DFT results

rhombohedral Y₂PtPd₃ (space group R3̄m, #166) was studied in HSE, where its density of electronic states g(E) within roughly 0.2 eV on either side of the Fermi level equals 0.369 states/eV per atom.
Within r2SCAN+rVV10, rhombohedral C₃H₁₂AlN (space group R3m, #160) is found to have a unit-cell edge length a of 9.133 Å, a mass density of 0.944 g/cm^3 and an average nearest-neighbor distance of 1.235 Å.
rhombohedral Na₃LuCl₆ (space group R3̄, #148) was studied in GGA-PBEsol, where its elastic stiffness constant C13 equals 17.97 GPa, its elastic stiffness constant C33 equals 38.08 GPa, its elastic stiffness constant C44 equals 12.40 GPa, its Voigt-Reuss-Hill Poisson ratio ν_VRH equals 0.309, its longitudinal wave velocity of the polycrystalline aggregate equals 3.486 km/s and its polycrystalline transverse sound velocity equals 1.833 km/s.
Ti3Ru3GeSi2 (space group P-62m) was studied in r2SCAN+SOC (remark: doubtful: it includes the strain energy of another functional's geometry), where its ΔH_f equals -0.79 eV per atom.